Simulation summary

According to r2SCAN+rVV10, Cs₄GeSe₄ (space group No. 137) has an occupied Se 4p band centre relative to the VBM of -1.05 eV. According to r2SCAN+rVV10, CeCdI6 (space group P-31m) has an occupied I 5p band centre relative to the VBM of -1.45 eV. At the r2SCAN+rVV10 level, Cl₅NaPbZn (space group No. 15) shows an occupied Cl 3p band centre relative to the VBM of -1.33 eV. At the r2SCAN+rVV10 level, K₂Se₂SnTe (space group No. 2) shows an occupied Te 5s band centre relative to the VBM of -10.38 eV, a 5p-projected electron count per Te site in the occupied bands of 4.5, an occupied Te 5p band centre relative to the VBM of -1.78 eV, a 4p-projected electron count per Se site in the occupied bands of 4.9 and an occupied Se 4p band centre relative to the VBM of -1.21 eV. According to r2SCAN+rVV10, CeCl₂I₄K₂ (space group No. 12) has an occupied I 5p band centre relative to the VBM of -1.26 eV, a 3p-projected electron count per Cl site in the occupied bands of 5.4 and an occupied Cl 3p band centre relative to the VBM of -2.44 eV. At the r2SCAN+rVV10 level, Fr2LaAgBr6 (space group Fm-3m) shows an occupied Br 4p band centre relative to the VBM of -1.87 eV. At the r2SCAN+rVV10 level, Br₄GaTlZn (space group No. 11) shows an occupied Ga 4s band centre relative to the VBM of -2.83 eV, a 4p-projected electron count per Ga site in the occupied bands of 0.9, a 4p-projected electron count per Br site in the occupied bands of 5.5 and an occupied Br 4p band centre relative to the VBM of -2.01 eV. According to r2SCAN+U, CeI₆Li₂Rb (space group No. 146) has an occupied I 5p band centre relative to the VBM of -1.41 eV. According to r2SCAN+rVV10, BrI₃Pb₃S (space group No. 11) has an occupied I 5p band centre relative to the VBM of -1.69 eV, a 4p-projected electron count per Br site in the occupied bands of 5.4 and an occupied Br 4p band centre relative to the VBM of -2.27 eV. According to r2SCAN+rVV10, CuKP₂Se₅ (space group No. 14) has an occupied Se 4p band centre relative to the VBM of -2.99 eV. According to r2SCAN+rVV10, C10H13Cl3S2Se (space group P-1) has an occupied Cl 3p band centre relative to the VBM of -2.68 eV. According to r2SCAN+rVV10, BiNaTe₂ (space group No. 166) has an occupied Te 5p band centre relative to the VBM of -1.60 eV. According to r2SCAN+rVV10, GeKLaS₄ (space group No. 4) has an occupied Ge 4s band centre relative to the VBM of -9.76 eV, a 4p-projected electron count per Ge site in the occupied bands of 2.2, a 3p-projected electron count per S site in the occupied bands of 4.7 and an occupied S 3p band centre relative to the VBM of -1.76 eV. According to r2SCAN+rVV10, BiCuSnSe3 (space group P21/m) has an occupied Sn 5s band centre relative to the VBM of -6.08 eV, a 5p-projected electron count per Sn site in the occupied bands of 1.7, a 4p-projected electron count per Se site in the occupied bands of 4.6 and an occupied Se 4p band centre relative to the VBM of -3.00 eV. At the r2SCAN+rVV10 level, As₃Cd₃Ce (space group No. 63) shows an occupied As 4s band centre relative to the VBM of -10.84 eV, a 4p-projected electron count per As site in the occupied bands of 4.4 and an occupied As 4p band centre relative to the VBM of -2.54 eV. According to r2SCAN+U, Cl₆KPuRb (space group No. 9) has an occupied Pu 5f band centre relative to the VBM of -1.48 eV, a 3p-projected electron count per Cl site in the occupied bands of 5.4 and an occupied Cl 3p band centre relative to the VBM of -1.38 eV. At the r2SCAN+rVV10 level, AgCl₆U (space group No. 12) shows an occupied Cl 3p band centre relative to the VBM of -2.66 eV. According to r2SCAN+rVV10, CuK₂P₃S₉ (space group No. 14) has an occupied S 3p band centre relative to the VBM of -3.11 eV. According to r2SCAN+U+rVV10, MnGeBr4 (space group C2/m) has an occupied Br 4p band centre relative to the VBM of -2.57 eV. At the r2SCAN+U+rVV10 level, Cl₆CrInRb (space group No. 5) shows an occupied Cr 3d band centre relative to the VBM of -1.93 eV, a 3p-projected electron count per Cl site in the occupied bands of 5.5 and an occupied Cl 3p band centre relative to the VBM of -3.66 eV. According to r2SCAN+rVV10, PmRbTe₂ (space group No. 166) has an occupied Te 5p band centre relative to the VBM of -1.54 eV. According to r²SCAN, KMnScS3 (space group Cmcm) has an occupied S 3p band centre relative to the VBM of -2.53 eV. At the r2SCAN+rVV10 level, AgCsTe₃U (space group No. 63) shows an occupied U 5f band centre relative to the VBM of -0.50 eV, a 5s-projected electron count per Te site in the occupied bands of 1.7, an occupied Te 5s band centre relative to the VBM of -10.52 eV, a 5p-projected electron count per Te site in the occupied bands of 4.6 and an occupied Te 5p band centre relative to the VBM of -1.90 eV. According to r2SCAN+rVV10, CdCl₆CsY (space group No. 149) has an occupied Cl 3p band centre relative to the VBM of -1.05 eV.